PBE gives ErNi2B2 in C2/c, monoclinic a volume per atom of 12 A^3/atom.
LDA gives Al4PAs2Sb in Pmm2 a calculated energy band gap of 0.6 eV.